The (N(O)–Cu(i)) defect complex in corundum (Al2O3) (q = 0, point group C1) was studied in PBEsol at r²SCAN's lattice, where its mean distance from N to 2 Al neighbours (for the defect's N) equals 1.869 Å.